Computed values

[r²SCAN] orthorhombic Na₄VO₄(OH) (Pnma, No. 62): hole mass (along b) = 12 m_e, hole mass (along a) = 18 m_e, hole mass (along c) = 20 m_e
[r²SCAN+U] BaCuFeF7 (Cc): hole mass (along c) = 20 m_e
[r²SCAN+rVV10] hexagonal YScH₂Cl₄ (P-6m2, No. 187): hole mass (in the ab plane) = 2.7 m_e, hole mass (along c) = 5.5 m_e
[r²SCAN] monoclinic KDy(CO₃)₂ (C2/c, No. 15): hole mass (at 13° from [101]) = 2.2 m_e, hole mass (along b) = 2.9 m_e, hole mass (along [10−1]) = 14 m_e